## o-hafnium oxide (space group Pca21), Mg_Hf-Ta_Hf complex, most stable configuration of each charge state
HSE06 results
remark: its two charges lie on unlike sites or axes; not checked against measurements
transition level ε(-/2-) measured from the VBM: 5.01 eV
pressure coefficient of ε(-1/-2) − EV: 19 meV/GPa
pressure derivative of the (-1/-2) level depth below the conduction-band minimum: -11 meV/GPa

## interstitial Co in amorphous Y2O3, ground-state site in each structural model, averaged over models
DD-PBE0 on r²SCAN geometries results
remark: not checked against measurements; a learned potential made the glass; charge or spin leaves the guest in some cells
transition level ε(0/-) measured from the VBM: 4.77 eV

## HZO (space group Pc), Y_Hf-Y_Zr complex, chemically ordered alloy, most stable configuration at every charge state
HSE06 results
remark: the pair may not be bound; its two charges lie on unlike sites or axes; not checked against measurements
transition level ε(0/2-) measured from the VBM: 0.92 eV
pressure coefficient of ε(0/-2) − EV: -10 meV/GPa
pressure derivative of the (0/-2) level depth below the conduction-band minimum: 21 meV/GPa

## bixbyite indium oxide, Ir_In defect, In site, CN = 6 (O), d_avg = 2.18 Å, M = 2 μB (q = +2), 1 μB (q = +1)
r2SCAN results
remark: this method missed its lab check
transition level ε(2+/+) measured from the VBM: 0.68 eV
transition level ε(2+/+) measured down from the CBM: 0.99 eV

## Al8SbAs7 (space group F-43m), Ir_Al defect, ordered alloy, 16e site, 3 As + 1 Sb neighbours at a mean 2.49 Å
G₀W₀@r²SCAN + r²SCAN relaxation energies results
remark: spin-orbit coupling matters here, and is left out; less sure for a partly filled d or f shell; not converged with the cell's size; not checked against measurements
transition level ε(+/0) measured from the VBM: 0.82 eV
transition level ε(0/-) measured from the VBM: 1.51 eV

## PZT 50/50 (space group R3m), substitutional vanadium on the Ti site
HSE06 results
remark: less sure for a partly filled d or f shell; the host's gap is unsure; this method missed its lab check
transition level ε(+/0) measured from the VBM: 1.53 eV
transition level ε(+/0) measured down from the CBM: 2.39 eV
transition level ε(0/-) measured from the VBM: 2.22 eV
transition level ε(0/-) measured down from the CBM: 1.70 eV

## luzonite-type AlGa3As4, Ni_Ga defect, alloy with an ordered atomic arrangement
HSE06 results
remark: less sure for a partly filled d or f shell; this method missed its lab check
transition level ε(0/-) measured from the VBM: 0.20 eV
transition level ε(0/-) measured down from the CBM: 1.47 eV

## BiSbTe3 (space group P2/m), H on Te's site, an ordered alloy, on the 2n site with 1 Sb + 2 Bi neighbours at a mean 3.04 Å
r²SCAN+rVV10 with HSE06 band edges results
remark: an unsure finite-size correction; a lower state may be missing; spin-orbit coupling matters here, and is left out; a charge may not be stable; this method missed its lab check
transition level ε(+/-) measured from the VBM: 0.40 eV
transition level ε(+/-) measured down from the CBM: 0.21 eV

## beta-gallium oxide, S_O-V_Ga complex, Ga site: 4-fold O coordination, mean distance 1.84 Å, O site: 3-fold Ga coordination, mean distance 1.91 Å, net moment 0 μB (q = -1) and 1 μB (q = -2), metastable geometry for q = -1
DD-r²SCAN results
remark: the same atoms are lower as another defect; one charge is never the lowest (negative U)
transition level ε(-/2-) measured from the VBM: 3.21 eV
transition level ε(-/2-) measured down from the CBM: 2.33 eV

## α-alumina (space group R-3c), N_O-V_O complex, net spin moment: 1 μB for charge +2, 0 μB for charge +1, metastable defect configuration for charge +2
DD-r²SCAN results
transition level ε(2+/+) measured from the VBM: 2.85 eV
transition level ε(2+/+) measured down from the CBM: 7.30 eV

## cubic scandium oxide (space group Ia-3), Ca_Sc defect, Wyckoff 8a site, 6-fold coordinated by O, mean neighbour distance 2.12 Å
DD-RSH-CAM results
remark: the host's gap may be too wide; this method missed its lab check
transition level ε(2+/+) measured from the VBM: 1.25 eV
transition level ε(2+/+) measured down from the CBM: 6.03 eV
transition level ε(+/-) measured from the VBM: 1.77 eV
transition level ε(+/-) measured down from the CBM: 5.51 eV

## wurtzite zinc oxide (space group P63mc), C_O defect, net spin moment: 0 μB for charge +4, 1 μB for charge +3
HISS results
remark: the same atoms are lower as another defect; one charge is never the lowest (negative U); an unsure charge correction; this method missed its lab check
transition level ε(4+/3+) measured from the VBM: 1.95 eV
transition level ε(4+/3+) measured down from the CBM: 1.52 eV

## gallium antimonide-I, Ag_Ga defect
DD-RSH-CAM results
remark: an unsure finite-size correction; spin-orbit coupling matters here, and is left out; may be too deep; less sure for a partly filled d or f shell; a charge may not be stable
transition level ε(0/-) measured from the VBM: 0.24 eV
transition level ε(0/-) measured down from the CBM: 0.77 eV
transition level ε(-/2-) measured from the VBM: 0.46 eV
transition level ε(-/2-) measured down from the CBM: 0.55 eV

## InAl3P4 (indium aluminum phosphide) (space group P-43m), B_P defect, alloy with an ordered atomic arrangement
r²SCAN with HSE06 band edges results
remark: the host's gap may be too narrow
transition level ε(+/0) measured from the VBM: 0.16 eV
transition level ε(+/0) measured down from the CBM: 2.25 eV
transition level ε(0/-) measured from the VBM: 0.71 eV
transition level ε(0/-) measured down from the CBM: 1.70 eV
transition level ε(-/2-) measured from the VBM: 1.27 eV
transition level ε(-/2-) measured down from the CBM: 1.14 eV

## rhombohedral perovskite lanthanum aluminate, F_O-V_La complex, most stable configuration of each charge state
HSE06 results
remark: not checked against measurements
transition level ε(0/-) measured from the VBM: 0.54 eV

## low quartz (silica), Al_Si-Zr_Si complex, net spin moment: 1 μB for charge 0, 0 μB for charge -1
HSE06 results
remark: the pair isn't bound at some charges
transition level ε(0/-) measured from the VBM: 1.62 eV
transition level ε(0/-) measured down from the CBM: 6.20 eV

## c-boron nitride, Mg_B-Mg_B complex, most stable configuration of each charge state
r2SCAN results
remark: the pair may not be bound; not checked against measurements
transition level ε(-/2-) measured from the VBM: 1.45 eV
pressure coefficient of ε(-1/-2) − EV: 4 meV/GPa
pressure derivative of the (-1/-2) level depth below the conduction-band minimum: -1 meV/GPa

## InAlP2 (indium aluminum phosphide) (space group P-4m2), Bi_In defect
G₀W₀@r²SCAN + r²SCAN relaxation energies results
remark: spin-orbit coupling matters here, and is left out; not converged with the cell's size; not checked against measurements
transition level ε(2+/+) measured from the VBM: 0.48 eV
transition level ε(+/0) measured from the VBM: 1.04 eV

## ferroelectric LiNbO3 (space group R3c), Hf on Nb's site
HSE06 results
remark: spin-orbit coupling matters here, and is left out; less sure for a partly filled d or f shell; the host's gap is unsure
transition level ε(3+/+) measured from the VBM: 1.18 eV
transition level ε(3+/+) measured down from the CBM: 3.95 eV
transition level ε(+/-) measured from the VBM: 1.26 eV
transition level ε(+/-) measured down from the CBM: 3.87 eV

## single Ti atom adsorbed on a free-standing 2H-WSe2 monolayer at +2% biaxial strain
dielectric-dependent range-separated hybrid r²SCAN results
remark: such values missed their lab check
transition level ε(2+/+) measured from the VBM: 0.29 eV
transition level ε(2+/+) measured down from the CBM: 2.00 eV
Fermi-level position of the +2/+1 charge-state transition, with the vacuum level as zero: -5.56 eV
transition level ε(+/0) measured from the VBM: 0.60 eV
transition level ε(+/0) measured down from the CBM: 1.69 eV
Fermi-level position of the +1/0 charge-state transition, with the vacuum level as zero: -5.25 eV

## hafnium silicate (space group I41/amd), Cd_Hf defect
DD-RSH-CAM results
remark: a charge may not be stable
transition level ε(0/-) measured from the VBM: 1.98 eV
transition level ε(0/-) measured down from the CBM: 6.92 eV
transition level ε(-/2-) measured from the VBM: 2.16 eV
transition level ε(-/2-) measured down from the CBM: 6.73 eV

## interstitial Rh in amorphous MgAl2O4, ground-state site in each structural model, averaged over models
HSE06 on r²SCAN geometries results
remark: not checked against measurements; a learned potential made the glass
transition level ε(3+/2+) measured from the VBM: 1.54 eV
transition level ε(2+/+) measured from the VBM: 2.29 eV
transition level ε(+/0) measured from the VBM: 3.40 eV
transition level ε(0/-) measured from the VBM: 3.71 eV

## A-lanthanum oxide, Ta_i defect
HSE06 results
remark: a lower state may be missing; spin-orbit coupling matters here, and is left out; less sure for a partly filled d or f shell; r2SCAN misplaces the host's 4f levels; the host's gap may be too narrow; this method missed its lab check
transition level ε(+/0) measured from the VBM: 4.28 eV
transition level ε(+/0) measured down from the CBM: 0.95 eV

## t-zirconia, Li_Zr defect
HSE06 results
remark: the host's gap may be too narrow
transition level ε(3+/2+) measured from the VBM: 0.90 eV
transition level ε(3+/2+) measured down from the CBM: 4.81 eV

## beta-silicon carbide, Co_Si defect, net spin moment: 3 μB for charge 0, 4 μB for charge -1, metastable defect configuration for charge 0
r2SCAN results
remark: a lower electronic state was found; the spin is unsure; this method missed its lab check
transition level ε(0/-) measured from the VBM: 0.91 eV
transition level ε(0/-) measured down from the CBM: 0.82 eV

## Mg3CdTe4 (magnesium cadmium telluride) (space group P-43m), Li_Cd defect, alloy with an ordered atomic arrangement
r²SCAN+rVV10 with HSE06 band edges + a polaron self-interaction correction results
remark: spin-orbit coupling matters here, and is left out; the host's gap may be too narrow; this method missed its lab check
transition level ε(0/-) measured from the VBM: 0.58 eV
transition level ε(0/-) measured down from the CBM: 2.17 eV

## c-silicon, Ga_Si-In_Si complex, net spin moment: 1 μB for charge -1, 0 μB for charge -2
HISS results
remark: the pair isn't bound at some charges; this method missed its lab check
transition level ε(-/2-) measured from the VBM: 1.30 eV
transition level ε(-/2-) measured down from the CBM: 0.12 eV

## MgZnSe2 (magnesium zinc selenide) (space group P-4m2), C_Zn defect, alloy with an ordered atomic arrangement
r²SCAN+rVV10 with HSE06 band edges results
remark: a charge may not be stable; the host's gap may be too narrow
transition level ε(-/2-) measured from the VBM: 2.91 eV
transition level ε(-/2-) measured down from the CBM: 0.03 eV

## bixbyite yttrium oxide, Ca_Y defect, Y site, CN = 6 (O), d_avg = 2.28 Å, M = 1 μB (q = 0), 0 μB (q = -1)
r2SCAN results
remark: the same atoms are lower as another defect; depends on the cell's size; this method missed its lab check
transition level ε(0/-) measured from the VBM: 0.14 eV
transition level ε(0/-) measured down from the CBM: 4.53 eV

## InAl3As4 (indium aluminum arsenide) (space group P-43m), Zr_In defect, alloy with an ordered atomic arrangement
HSE06 results
remark: less sure for a partly filled d or f shell; this method missed its lab check
transition level ε(+/0) measured from the VBM: 1.39 eV
transition level ε(+/0) measured down from the CBM: 0.76 eV

## β-Si3N4 (space group P63/m), Al on Si's site next to Si on N's site, on the N site with 3 Si neighbours at a mean 1.73 Å, net spin 1 μB at charge +3 and 0 μB at charge +2, in a metastable form at charge +3
r2SCAN results
remark: it has rearranged away from the named sites; one charge is never the lowest (negative U); one charge would lose its carrier to a band; this method missed its lab check
transition level ε(3+/2+) measured from the VBM: -0.46 eV
transition level ε(3+/2+) measured down from the CBM: 5.45 eV

## ordered inverse spinel zinc orthostannate (space group P4122), W_Zn defect, Wyckoff 4a site, 6-fold coordinated by O, mean neighbour distance 2.13 Å
G₀W₀@r²SCAN + r²SCAN relaxation energies results
remark: a lower state may be missing; spin-orbit coupling matters here, and is left out; less sure for a partly filled d or f shell; an unsure finite-size correction; the host's gap may be too narrow; not converged with the cell's size; not checked against measurements
transition level ε(4+/3+) measured from the VBM: 1.56 eV